{"compound": "gamma'-MoC", "space_group": "P63/mmc", "method": "LDA", "remark": "doubtful: it includes the strain energy of another functional's geometry", "heat of formation [eV per atom]": -0.13, "measured": "MoC (phase not stated): formation enthalpy -28.5 kJ/mol (298.15 K)"}
{"compound": "HfTiGe2", "space_group": "No. 38", "method": "LDA", "heat of formation [eV per atom]": -0.54}
{"compound": "zirconium tetrabromide", "space_group": "No. 13", "method": "r²SCAN+D3(BJ)", "heat of formation [eV per atom]": -1.82, "measured": "ZrBr4 (cubic, Pa-3): formation enthalpy -760.7 kJ/mol (298 K)"}
{"compound": "InGaSeTe", "space_group": "Cm", "method": "PBE", "remark": "doubtful: it includes the strain energy of another functional's geometry", "heat of formation [eV per atom]": -0.31}
{"compound": "Hf2Fe4InAs", "space_group": "No. 166", "method": "PBE", "remark": "doubtful", "heat of formation [eV per atom]": -0.14}
{"compound": "Sc2Sb2SeTe5", "space_group": "No. 8", "method": "PBE+D3(BJ)", "heat of formation [eV per atom]": -0.62}
{"compound": "TaNb2V3N6", "space_group": "No. 6", "method": "PBEsol", "heat of formation [eV per atom]": -1.33}
{"compound": "Mg3ZnSe4", "space_group": "P-6m2", "method": "PBEsol", "heat of formation [eV per atom]": -1.00}